First-principles data

Within r²SCAN, an O atom (bonded to 1 In, 2 Ga and 1 Zn at 1.90 to 2.20 Å) in amorphous InGaZnO4 (defect-free, quenched sample 4) (remark: such values missed their lab check; a learned potential made the glass) is found to have a C_Q(¹⁷O) of -2.45 MHz and a quadrupolar asymmetry parameter η_Q of 0.69.